Simulation summary

According to r2SCAN, tetragonal Al12Ca(111) surface (I4/mmm, tetragonal) has a surface energy per unit area of 0.88 J/m^2.

According to the study of a defect (r2SCAN, against HSE06's band edges), tin at the bismuth position in tetragonal BiGa2P (I-42d, tetragonal) has a defect formation energy (DFE) with EF at the center of the band gap, under defect-favoring growth conditions of 0.24 eV.

At the r2SCAN level, an interstitial carbon atom in orthorhombic Ga3Ca2 (Fdd2, orthorhombic) shows a relaxation volume Ω_rel of an interstitial carbon atom of 8.8 Å^3 and a Δμ_tot of the cell upon incorporation of a single C atom of 0.00 μB.

According to r2SCAN, cubic TaTi7C8 (Fm-3m, cubic) has a ρ of 6.19 g/cc, an E_hull (compound itself excluded from the hull) of -2 meV atom⁻¹, a cohesive energy of 7.32 eV atom⁻¹ and a DOS at EF of 0.17 per eV per atom.

At the r2SCAN level, rock-salt ZrB (Fm-3m) (no spin) shows an E_f of -0.44 eV atom⁻¹.

According to HSE06, tetragonal calcium titanate perovskite has a computed smallest valence-to-conduction band separation at the same k-point of 3.86 eV, a ρ of 4.06 g/cc and an E_hull (compound itself excluded from the hull) of 16 meV atom⁻¹. Measurements on CaTiO3 (Pnma) find a density of 4.02 g/cm³ (ceramic, fired body). Measurements on CaTiO3 (orthorhombic perovskite, Pnma) find a smallest direct gap of 3.5 eV (Gamma-Gamma, approximate).

At the r2SCAN level, the (310) surface of antiperovskite Sc3AlC (Pm-3m) shows a surface energy per unit area of 1.90 J/m^2.

According to r2SCAN, rhombohedral Co7Y2(01-12) surface (R-3m, rhombohedral) has a surface energy per unit area of 1.81 J/m^2.